First-principles data

[Meep, on r2SCAN with the gap of HSE06] Cs3Mo2O7Br in P63/mmc: efficiency of one zone of a flat lens at a wavelength of 532 nm = 19.2 %
[Meep, on r2SCAN with the gap of HSE06] RbLiMoO4 in Cc: efficiency of one zone of a flat lens at a wavelength of 532 nm = 14.4 %
[Meep, on r2SCAN with the gap of HSE06] Nb2Sb4O11 in P-1: efficiency of one zone of a flat lens at a wavelength of 532 nm = 49.5 %
[Meep, on r2SCAN+rVV10 with the gap of HSE06] BaSb2O(BO3)2 in P63/m: efficiency of one zone of a flat lens at a wavelength of 532 nm = 29.8 %
[Meep, on r2SCAN with the gap of HSE06] rhombohedral BaTiO3: efficiency of one zone of a flat lens at a wavelength of 532 nm = 44.5 %
[Meep, on r2SCAN with the gap of HSE06] orthorhombic CaTiO3 in Pnma: efficiency of one zone of a flat lens at a wavelength of 532 nm = 47.1 %